Calculated properties

LiInSi2O6 pyroxene, temperature: 300, mass of: Li, mass: 23.0 by Boltzmann equation in r2SCAN, with Li's mass set to 23 → κl,avg (300 K, BTE, r2SCAN, mass of one element modified) 6.50 W/(m·K), lattice thermal conductivity along the most conductive direction at 300 K (BTE, r2SCAN, atomic mass of one element changed) 9.30 W/(m·K), r2SCAN BTE phonon thermal conductivity κph in the direction of poorest heat conduction at 300 K, with one element assigned a different mass 4.65 W/(m·K), κ_lat anisotropy ratio (max/min) at 300 K from the r2SCAN phonon BTE with mass substitution on a single element 2.00, isotopically pure average lattice thermal conductivity at 300 K (r2SCAN, BTE, one element's mass changed) 6.55 W/(m·K), r²SCAN BTE mode-averaged phonon linewidth normalized by frequency at 300 K with mass substitution on one element 2.14 %
Mn2Pd5Au5 (space group C2/m) by r2SCAN meta-GGA → crystallographic density Dx 14.10 g/cm^3, decomposition energy (negative if stable) 9 meV atom⁻¹, cohesive energy (E_coh) 3.95 eV atom⁻¹, electronic DOS g(EF) 0.29 per eV per atom
hafnium tetrafluoride (space group P42/m) by HSE06 hybrid DFT → calculated minimum direct band gap 8.28 eV, calculated fundamental gap including spin–orbit effects 8.27 eV
SrAg2O2 (space group I41/amd) by r2SCAN meta-GGA → crystallographic density Dx 6.68 g/cm^3, decomposition energy (negative if stable) 49 meV atom⁻¹, cohesive energy (E_coh) 3.92 eV atom⁻¹